(010) MgZn3O4 surface (space group Cm, no. 8), 8.1 Å film by SevenNet-0 (machine-learned potential) -> surface energy 1.01 J/m²
AlGaP2 (space group Pmmn), (001) surface, 21.6 Å film by GGA-PBEsol -> surface energy 0.68 J/m²